Simulation summary

DFT-r2SCAN predicts that ordered Al0.8Ga0.2Sb (space group No. 82) (remark: doubtful) has an electron effective mass m* of 0.29 m0.

N12 gives Mg2LaTaO6 (space group No. 148) (uniaxial [11-20] strain of +1%) (remark: doubtful) an electron effective mass m* of 2.99 m0.

DFT-r2SCAN predicts that In3AlP3Sb (space group No. 6) (remark: doubtful: the gap is so narrow that the bands may be inverted) has an electron effective mass m* of 0.09 m0.

r2SCAN+rVV10 predicts that AlBNP (space group No. 12) (under 15 GPa) has an electron effective mass m* of 0.45 m0.

DFT-r2SCAN predicts that N-Nb2O5 (space group C2/m) (-2.4% biaxial strain in the (001) plane) (remark: doubtful: the cell isn't fully relaxed) has an electron effective mass m* of 0.80 m0. When Nb2O5 (α) is measured, the electron mass is 4 m_e (oxygen-deficient, n-type, Seebeck effect).

DFT-PBEsol predicts that In2Al4As5Sb (space group No. 156) has an electron effective mass m* of 0.07 m0.

r2SCAN+rVV10 predicts that C4H5N3O2 (space group No. 1) (uniaxial [100] strain of +3%) (remark: doubtful) has an electron effective mass m* of 2.40 m0.

DFT-r2SCAN gives GeSe2 (space group No. 152) (remark: doubtful) an electron effective mass m* of 0.48 m0.

WC predicts that CaCd3Se2Te2 (space group P3m1) has an electron effective mass m* of 0.11 m0.

DFT-HSE06 predicts that Ag2HfSeO6 (space group No. 225) (remark: doubtful) has an electron effective mass m* of 0.45 m0.

DFT-PBEsol gives BaNaBiS3 (space group P21/m) (on the lattice of BaAgBiS3) an electron effective mass m* of 0.30 m0.

vdW-DF-cx predicts that SnH3BrClF (space group No. 62) has an electron effective mass m* of 3.15 m0.

GLLB-SC gives AgBr (space group No. 186) (under 3 GPa) an electron effective mass m* of 0.22 m0. As measured, AgBr (phase not stated) at ambient pressure has an electron mass of 0.2897 m_e (polaron mass, at 5 K or lower, cyclotron resonance).

DFT-r2SCAN predicts that ordered PbS0.2Te0.8 (space group No. 166) (remark: doubtful) has an electron effective mass m* of 0.15 m0.

DFT-HSE06 gives vacancy-ordered double perovskite Cs2TeBr6 (space group No. 225) (uniaxial [001] strain of +0.75%) an electron effective mass m* of 0.48 m0.

DFT (LDA) predicts that Zn2OCl2 (space group Fddd) (+0.5% uniaxial strain along [001]) has an electron effective mass m* of 0.30 m0.

TPSS gives CdZnGeSe4 (space group No. 82) ((001) in-plane biaxial strain of -1.5%) an electron effective mass m* of 0.14 m0.

GLLB-SC gives Rb2TeCl4Br2 (space group I4/mmm) (+1.6% uniaxial strain along [110], other dimensions held) an electron effective mass m* of 0.70 m0.

DFT-PBEsol gives NaMg2InSe4 (space group No. 39) an electron effective mass m* of 0.19 m0.

DFT-PBEsol gives Sr5Bi2OTe (space group No. 123) (under 3 GPa) an electron effective mass m* of 0.16 m0.

DFT-r2SCAN predicts that BaSrTl2I6 (space group No. 146) (uniaxial [0001] strain of +3%) has an electron effective mass m* of 1.05 m0.

DFT-PBEsol predicts that Cs4Ag2PAs (space group No. 38) ((100) in-plane biaxial strain of +0.8%) (remark: doubtful) has an electron effective mass m* of 0.36 m0.

DFT-PBEsol predicts that Cd5HgS3Se3 (space group P3m1) (remark: doubtful: the gap is so narrow that the bands may be inverted) has an electron effective mass m* of 0.05 m0.

DFT-r2SCAN predicts that Pb2NbN3 (space group No. 15) has an electron effective mass m* of 0.63 m0.